{"formula": "AlLa2O6Sc", "sg": "R-3, #148", "case": "-1.6% biaxial strain in the (0001) plane", "xc": "DFT (PBEsol)", "minimum optical phonon frequency ω_min at the Γ point (imaginary modes negative) [cm⁻¹]": -69.22, "orientationally averaged electronic relative permittivity ε_r,∞": 4.996, "polarization-averaged long-wavelength refractive index": 2.235, "Δn (n_e − n_o)": -0.057}
{"formula": "ScSi2TaO8", "sg": "I-4m2", "xc": "DFT (PBEsol)", "minimum optical phonon frequency ω_min at the Γ point (imaginary modes negative) [cm⁻¹]": 134.3, "orientationally averaged electronic relative permittivity ε_r,∞": 4.393, "polarization-averaged long-wavelength refractive index": 2.096, "Δn (n_e − n_o)": 0.062}
{"formula": "IrNb2O8Ru", "sg": "Cmmm, #65", "xc": "SevenNet-0 (machine-learned potential)", "minimum optical phonon frequency ω_min at the Γ point (imaginary modes negative) [cm⁻¹]": -65.14}
{"formula": "AsMgNa", "sg": "P4/nmm, #129", "case": "-1% uniaxial strain along [100]", "xc": "r2SCAN meta-GGA", "minimum optical phonon frequency ω_min at the Γ point (imaginary modes negative) [cm⁻¹]": 82.93, "orientationally averaged electronic relative permittivity ε_r,∞": 6.654, "polarization-averaged long-wavelength refractive index": 2.579}
{"formula": "hexagonal BN", "case": "-0.75% uniaxial strain along [0001]", "xc": "rev-vdW-DF2", "minimum optical phonon frequency ω_min at the Γ point (imaginary modes negative) [cm⁻¹]": 37.11}
{"formula": "ZrO2", "sg": "P42/nmc", "case": "-0.5% biaxial strain in the (001) plane", "xc": "DFT (PBEsol)", "minimum optical phonon frequency ω_min at the Γ point (imaginary modes negative) [cm⁻¹]": 127.6, "orientationally averaged electronic relative permittivity ε_r,∞": 5.588, "polarization-averaged long-wavelength refractive index": 2.364, "Δn (n_e − n_o)": -0.115, "expt.": "ZrO2 (tetragonal, P42/nmc): refractive index 2.05 (film, visible region, approximate); unstrained ZrO2 (baddeleyite, P21/c): size of the birefringence 0.07 (greatest minus least index); unstrained ZrO2 (tetragonal, P42/nmc): electronic permittivity 4.9 (orientation average)"}
{"formula": "ordered Cd0.5Hg0.5BeS2", "sg": "P3m1, #156", "case": "-0.75% uniaxial strain along [0001]", "xc": "DFT (PBEsol)", "minimum optical phonon frequency ω_min at the Γ point (imaginary modes negative) [cm⁻¹]": 22.79}
{"formula": "1T-PtS2", "xc": "GFN1-xTB (tight binding)", "remark": "doubtful: it relaxed to a cell whose proportions differ from the given one's by over 8%", "minimum optical phonon frequency ω_min at the Γ point (imaginary modes negative) [cm⁻¹]": -248.5}
{"formula": "antifluorite Mg2Pb", "case": "+1.5% biaxial strain in the (001) plane, other dimensions held", "xc": "DFT (PBEsol)", "minimum optical phonon frequency ω_min at the Γ point (imaginary modes negative) [cm⁻¹]": 162.8}
{"formula": "Hf4ZrN5", "sg": "R-3m", "xc": "PET-OMat-S (machine-learned potential)", "minimum optical phonon frequency ω_min at the Γ point (imaginary modes negative) [cm⁻¹]": 76.26}
{"formula": "MoSi6W2", "sg": "C222, #21", "case": "-1% biaxial strain in the (001) plane", "xc": "PET-OMAD-S+D3(BJ) (machine-learned potential)", "minimum optical phonon frequency ω_min at the Γ point (imaginary modes negative) [cm⁻¹]": 153.1}
{"formula": "O5Ta2", "sg": "Cmmm, #65", "case": "started as P2/m", "xc": "r2SCAN meta-GGA", "minimum optical phonon frequency ω_min at the Γ point (imaginary modes negative) [cm⁻¹]": -35.17, "orientationally averaged electronic relative permittivity ε_r,∞": 4.885, "expt.": "O5Ta2 (phase not stated): electronic permittivity 4.84 (refractive index squared)"}
{"formula": "ordered Hf0.25Zr0.25Ti0.5O2", "sg": "Pmm2, #25", "case": "+3.6% uniaxial strain along [001]", "xc": "MACE-MPA-0+D3(BJ) (machine-learned potential)", "minimum optical phonon frequency ω_min at the Γ point (imaginary modes negative) [cm⁻¹]": -115.2}
{"formula": "lonsdaleite Ge", "case": "+2.4% uniaxial strain along [11-20]", "xc": "GFN1-xTB (tight binding)", "minimum optical phonon frequency ω_min at the Γ point (imaginary modes negative) [cm⁻¹]": 49.11}
{"formula": "In2NSb", "sg": "P-4m2, #115", "xc": "MACE-MPA-0 (machine-learned potential)", "remark": "doubtful: it relaxed to a cell whose proportions differ from the given one's by over 8%", "minimum optical phonon frequency ω_min at the Γ point (imaginary modes negative) [cm⁻¹]": 57.81}
{"formula": "half-Heusler CoSbTi", "sg": "F-43m, #216", "case": "-1% biaxial strain in the (111) plane", "xc": "DFT (PBEsol)", "minimum optical phonon frequency ω_min at the Γ point (imaginary modes negative) [cm⁻¹]": 241.4, "orientationally averaged electronic relative permittivity ε_r,∞": 19.70, "polarization-averaged long-wavelength refractive index": 4.439}